Computed values

orthorhombic Ag3AsS4 [No. 31], shear strain of +4.5% between the [100] and [010] directions; GGA-PBEsol (remark: doubtful: the gap is so narrow that the bands may be inverted); conduction-band effective mass: 0.08 m_0
Fe3Ni7 [C2/m]; MEAM (force field); G_H: 88.21 GPa; Young's modulus (Voigt–Reuss–Hill average): 227.8 GPa; isotropic Poisson ratio (VRH): 0.291; aggregate compressional wave velocity V_P: 5.930 km/s; isotropic aggregate V_S: 3.220 km/s; Debye temperature derived from elastic moduli: 476.8 K
trigonal NbHf2Se3Te3 [No. 156]; rSCAN; near-Fermi-level density of states (DOS, window half-width ≈ 0.2 eV): 0.421 states/eV per atom
rhombohedral SnMgH6 [No. 148]; SevenNet-0 (machine-learned potential); elastic stiffness c44: 25.88 GPa; isotropic Poisson ratio (VRH): 0.123; aggregate compressional wave velocity V_P: 3.956 km/s; isotropic aggregate V_S: 2.593 km/s; Debye temperature derived from elastic moduli: 370.9 K
half-Heusler IrNbGe; HSE; calculated direct band gap: 1.956 eV; G_H: 91.36 GPa; Young's modulus (Voigt–Reuss–Hill average): 240.1 GPa; elastic stiffness c11: 307.9 GPa; elastic stiffness c12: 168.5 GPa; elastic stiffness c44: 109.5 GPa
monoclinic ZrPt2TeSe5 [No. 8]; optPBE-vdW; atomic volume: 25.6 Å³ per atom
orthorhombic ordered Ta0.5Nb0.5Pd2 [No. 65]; HSE; E_f: -0.56 eV atom⁻¹
PbFCl-type LaSF; GGA-PBEsol; length of lattice vector a: 4.005 angstrom; unit-cell edge length c: 6.903 angstrom; ρ_calc: 5.698 g/cc; mean distance to the closest neighbouring atom: 2.671 angstrom; shortest La nearest-neighbour distance: 2.557 angstrom; longest center-to-vertex distance in the La coordination polyhedron: 2.557 angstrom; vs measured: a = 4.024 Å (PbFCl type, X-ray powder diffraction), density = 5.581 g/cm³ (tetragonal PbFCl type, X-ray density)